Simulation summary

| compound | space group | case | theory | remark | result |
|---|---|---|---|---|---|
| Fe<sub>6</sub>Co | - | (11-20)-oriented film, film thickness ~10 Å, {321}-oriented with respect to the parent cubic axes | hybrid DFT (HSE06) | - | magnetization M 2.76 μB/atom |
| Ti<sub>3</sub>V | - | (110)-oriented film, approximately 11 Å thick | PBEsol+DMFT | - | largest paramagnetic-state d-shell local moment at long times 0.398 Bohr magnetons; largest instantaneous d-shell magnetic moment 2.021 Bohr magnetons; quasiparticle mass enhancement 1.298 |
| CrAl | Pnma | (010) facet, 4.1-Å-thick slab | PBEsol+SOC | - | magnetization M 0.08 μB/atom |
| IrSn<sub>4</sub> | - | (100)-oriented film, thickness ~13 Å, Pb replacing the outermost Sn atoms | MVS | - | electron work function 3.99 eV |
| BaNiGe | Pnma | (100) facet, 11.7-Å-thick slab | hybrid DFT (HSE06) | - | calculated band gap 0.00 eV |
| TiTaMo<sub>4</sub> | Cmmm | (100) facet, 8.9-Å-thick slab | r2SCAN+SOC | doubtful | electronic density of states near the Fermi level (within about 0.2 eV) 0.789 states/eV per atom |
| UBiTe | P4/nmm | (100) facet, 10.9-Å-thick slab | DFT (LDA) | - | magnetization M 0.86 μB/atom |
| CuSn<sub>4</sub> | P4/nbm | (101) facet, 8.6-Å-thick slab | hybrid DFT (HSE06) | doubtful: it includes the strain energy of another functional's geometry | surface energy 0.42 J/m² |
| Ge<sub>3</sub>Se<sub>4</sub> | C2/m | (010) facet, 7.4-Å-thick slab | DFT (r2SCAN) | - | IP 5.30 eV |
| Sc<sub>2</sub>TeSe | R-3m | - | DFT (PBEsol) | without LO-TO splitting | top zone-centre optical mode 257 cm^-1 |
| Mg<sub>3</sub>IrZn<sub>8</sub> | Cm | - | DFT (r2SCAN) | - | lattice parameter a 8.696 angstrom; lattice constant b 5.020 angstrom; length of lattice vector c 8.709 angstrom |
| Zr<sub>4</sub>NiCu | P4/mcc | neutral Cu on the Zr site (Cu<sub>Zr</sub>), cell size N<sub>atoms</sub> = 24 | DFT (r2SCAN) | - | mean radial shift ⟨Δr⟩ of the defect's first neighbours (negative if inward) -0.032 angstrom; greatest distance moved by any host atom 0.228 angstrom |